Calculated properties

At the PET-OMat-S (machine-learned potential) level, Zr2CoNiIn [Cmmm, No. 65] (+1.5% isotropic strain within the (001) plane) shows a ΔE vs. the undeformed cell of 3.885 meV/atom and an average in-plane stress (tensile positive) of 2.426 GPa.
According to DFT-PBEsol, Sc3Zr2N3O4 [Immm, No. 71] has an average volume per atom of 13.0 Å³ per atom.